Simulation summary

With TASK, we obtain for substitutional In on the As site near the In-terminated InAs(001) surface covered with HfO₂ (1.1 Å into the InAs from interface 2, the lower cation-terminated (001) face of InAs against HfO2, at a site bonded to 4 In) (remark: one site in one model; the same calculation in HSE06 missed its lab check) an ε(0/-1) − E_VBM, InAs of 0.55 eV.